DFT results

formula & space group & theory & enthalpy of formation [eV/atom] \\
\hline
SrSbSe2Br & P212121 & r2SCAN+rVV10 & -1.24 \\
NaBi₂O₂Cl₃ & I4/mmm, No. 139 & r2SCAN & -1.56 \\
CsTlSe & P6₃mc, No. 186 & r2SCAN & -0.88 \\
Rb₂MgGeSe₄ & C2, No. 5 & r2SCAN+rVV10 & -1.12 \\